[DFT (r2SCAN)] Bi2NdLi3(01-11) surface (P-3m1), terminated by Li over Li and Bi and, on the other side, terminated by Li over Bi: mean surface energy = 0.54 J/m², mean tensile surface stress averaged over directions = 0.4 N/m
[DFT (r2SCAN)] ZnPt2NiSc4(0001) surface (R-3m), terminated by Zn over Sc and, on the other side, terminated by Sc over Pt: mean surface energy = 1.42 J/m², mean tensile surface stress averaged over directions = 1.7 N/m
[DFT (r2SCAN)] SmRu2 (P63/mmc), (10-11) surface, ending in Ru over SmRu and, on the other side, ending in SmRu over Sm: mean surface energy = 1.92 J/m², mean tensile surface stress averaged over directions = 3.1 N/m
[DFT (r2SCAN)] Ce2NiB10 (Pbam), (010) surface, ending in B over Ni and, on the other side, ending in 2 B over Ce: mean surface energy = 2.47 J/m², mean tensile surface stress averaged over directions = 0.7 N/m